First-principles data

Formula & Space group & System & Method & Formation energy of V_O at midgap in the O-poor limit [eV] \\
\hline
Ba2AlTaO6 & Fm-3m & O vacancy & the study of a defect (r2SCAN, against HSE06's band edges) & -0.29 \\